Simulation summary

- Ta2Rh2GaAl (P-6m2): DFT-PBEsol enthalpy of formation -0.56 eV per atom
- Pu2O2S (P-3m1, #164): DFT-PBEsol enthalpy of formation -2.91 eV per atom
- Ga2Al4As3Bi3 (P3m1): DFT (r2SCAN) enthalpy of formation -0.19 eV per atom
- Nb3P2 (P4/mbm, #127): hybrid DFT (HSE06) enthalpy of formation -0.90 eV per atom
- Rh8Cu (I4/mmm): hybrid DFT (HSE06) enthalpy of formation 0.07 eV per atom
- In6GaAs7 (R3, #146): WC (remark: doubtful: it includes the strain energy of another functional's geometry) enthalpy of formation -0.22 eV per atom
- Be8HfTa3 (Fmmm, #69): r2SCAN-L (remark: doubtful: it includes the strain energy of another functional's geometry) enthalpy of formation -0.22 eV per atom
- Mg2InAl2 (P2/m, #10): PET-MAD-S 1.6 (machine-learned potential) enthalpy of formation -0.01 eV per atom
- Ga5Al3AsSb7 (Pmm2, #25): hybrid DFT (HSE06) (remark: doubtful: it includes the strain energy of another functional's geometry) enthalpy of formation -0.28 eV per atom
- ordered Sc0.5In0.5N (R-3m, #166): DFT (r2SCAN) enthalpy of formation -1.06 eV per atom
- Ca2HfO4 (I4/mmm, #139): DFT (r2SCAN) enthalpy of formation -3.47 eV per atom
- SiO2 (P6222, #180): DFT (r2SCAN) enthalpy of formation -3.05 eV per atom; vs measured: SiO2 (phase not stated): formation enthalpy -910.9 kJ/mol (298 K)
- U3O8 (Cmmm, #65), started as Cmmm: BEEF-vdW (remark: doubtful: it includes the strain energy of another functional's geometry) enthalpy of formation -3.26 eV per atom; vs measured: U3O8 (Amm2): formation enthalpy -854.4 kcal/mol (298 K, combustion calorimetry)
- LaPtNi3Pd (Imma, #74): DFT-PBEsol enthalpy of formation -0.46 eV per atom
- CdPbCl6 (R-3, #148): DFT-PBEsol enthalpy of formation -0.82 eV per atom
- MnFe2B4 (Immm): MACE-MPA-0 (machine-learned potential) enthalpy of formation -0.39 eV per atom
- Sr2IrPtGa4 (Amm2, #38): revTPSS (remark: doubtful: it includes the strain energy of another functional's geometry) enthalpy of formation -0.62 eV per atom
- Ga4SSeTe4 (R3m, #160): rev-vdW-DF2 enthalpy of formation -0.25 eV per atom
- Sn4PbZnSe6 (C2/m): DFT (r2SCAN) enthalpy of formation -0.45 eV per atom
- BaCa2Zn2MgCd (R3m, #160): DFT-PBEsol enthalpy of formation -0.12 eV per atom
- NiPd5Cd2 (I4/mmm): DFT (LDA) (remark: doubtful: it includes the strain energy of another functional's geometry) enthalpy of formation -0.13 eV per atom
- Ta2Pt2SiGe (Pm, #6): AM05 (remark: doubtful: it includes the strain energy of another functional's geometry) enthalpy of formation -0.49 eV per atom
- Rh4Ni3 (Cm, #8): optB88-vdW (remark: doubtful: it includes the strain energy of another functional's geometry) enthalpy of formation 0.07 eV per atom
- MgCd2Hg2Te5 (C2/m, #12): PET-OMAD-S (machine-learned potential) enthalpy of formation -0.28 eV per atom